First-principles data

Q: What does r²SCAN with a full core hole give for an O atom (neighbours Ga at 1.87 Å (which has 4 O), Ga at 1.92 Å (4 O), In at 2.11 Å (5 O); 2.56 Å from the defect) at an O vacancy (charge +2; the missing O was bonded to 2 In and 2 Ga; nearest metals Ga at 2.2 Å, In at 2.3 Å, Ga at 2.3 Å, In at 2.7 Å and Zn at 3.0 Å) in amorphous InGaZnO₄ (broadening of 1 eV, energy axis shifted so the ZnO peak matches experiment) (remark: not checked against measurements; a learned potential made the glass; includes a lasting rearrangement of the glass)?
A: The peak cross-section of the O K-edge absorption (1st of 4 peaks) is 0.98 Mb, the peak cross-section of the O K-edge absorption (2nd of 4 peaks) is 0.78 Mb, the peak cross-section of the O K-edge absorption (3rd of 4 peaks) is 0.62 Mb and the peak cross-section of the O K-edge absorption (4th of 4 peaks) is 0.41 Mb.